Simulation summary

formula; system; theory; remark; highest Γ-point phonon frequency [1/cm]
CrB-type vanadium monoboride; -1.6% strain applied along the [010] axis; HISS; without LO-TO splitting; 814